First-principles data

Crystal	Space group	Theory	Plasma energy of the free electrons [eV]
Y<sub>5</sub>GeTe<sub>4</sub>	I4/m, No. 87	r²SCAN+rVV10, from the optical spectrum	4.13